Computed values

At the PBE+D3 level, Ga₃In₃As₅Sb (Cm, No. 8) (remark: doubtful: it includes the strain energy of another functional's geometry) shows a ΔEf of -0.24 eV atom⁻¹.